Calculated properties

Calculations on monoclinic FeInAlF$_{6}$ [C2, No. 5] with HSE06 yield a theoretical E$_{g}$ of 3.97 eV. With HSE06, we obtain for monoclinic Li$_{2}$PbCeSe$_{4}$ [P2/m, No. 10] a theoretical E$_{g}$ of 0.88 eV. Calculations on monoclinic K$_{2}$AlP$_{2}$S$_{7}$ [C2/m, No. 12] with HSE06 yield a theoretical E$_{g}$ of 3.20 eV. Calculations on triclinic Fe$_{3}$SnV$_{2}$(PO$_{4}$)$_{6}$ [P1, No. 1] with HSE06 yield a theoretical E$_{g}$ of 0.51 eV. With HSE06, we obtain for Na3Li3MgCl8 [R-3m] a theoretical E$_{g}$ of 6.95 eV. Calculations on rhombohedral LiTb$_{2}$FeO$_{6}$ [R$\bar{3}$, No. 148] with r2SCAN+U (remark: 4f levels left out) yield a theoretical E$_{g}$ of 1.73 eV. Calculations on tetragonal LaCuTe$_{2}$ [P$\bar{4}$2$_{1}$m, No. 113] with HSE06 yield a theoretical E$_{g}$ of 1.76 eV. With HSE06, we obtain for rhombohedral In$_{2}$GaCrCl$_{6}$ [R$\bar{3}$, No. 148] a theoretical E$_{g}$ of 2.50 eV. With r2SCAN+U, we obtain for triclinic NiNp$_{3}$O$_{10}$ [P$\bar{1}$, No. 2] a theoretical E$_{g}$ of 1.72 eV. With HSE06, we obtain for triclinic C$_{26}$H$_{36}$Cd$_{2}$N$_{2}$S$_{6}$ [P$\bar{1}$, No. 2] a theoretical E$_{g}$ of 3.57 eV. Calculations on tetragonal FePdPt$_{2}$ [P4/mmm, No. 123] with HSE06 yield a theoretical E$_{g}$ of 0.00 eV. In the lab, CuAlTe2 (I-42d) shows a band gap of 2.06 eV (approximate). With HSE06, we obtain for chalcopyrite CuAlTe$_{2}$ a theoretical E$_{g}$ of 2.26 eV. Calculations on HgGa4Sb4Se [R3m] with HSE06 yield a theoretical E$_{g}$ of 0.55 eV. Calculations on C4H7K3O12P2 [P-1] with HSE06 yield a theoretical E$_{g}$ of 6.87 eV. With HSE06, we obtain for K2Pd2US4 [C2/m] a theoretical E$_{g}$ of 0.26 eV. Calculations on monoclinic Zr$_{4}$Te$_{5}$Se [C2/m, No. 12] with HSE06 yield a theoretical E$_{g}$ of 0.00 eV.